{"compound": "+3% strained diamond (111) surface with a mixed 1:1:1 F/NH2/OLi termination", "method": "VASP (HSE06)", "surface electron affinity [eV]": -2.36}